* intermetallic Nb2WMo [P4mm]: r²SCAN average volume per atom 16.7 Å³/atom
* Al5P4Sb [R3m], +1% biaxial strain parallel to (0001), zero out-of-plane strain: GGA-PBEsol D(E) averaged from about 0.2 eV below to about 0.2 eV above E_F 0.045 states/eV per atom, total energy per atom referenced to zero strain 2.291 meV/atom, avg. in-plane stress (+ = tension) 1.722 GPa
* Zr3IrZnNiAl3 [P-6]: HSE D(E) averaged from about 0.2 eV below to about 0.2 eV above E_F 0.305 states/eV per atom
* intermetallic MgScCuSn [F-43m], in the MgScPdSn lattice: HSE (remark: doubtful) D(E) averaged from about 0.2 eV below to about 0.2 eV above E_F 0.338 states/eV per atom, ⟨v_F⟩ 4.772 10⁵ m/s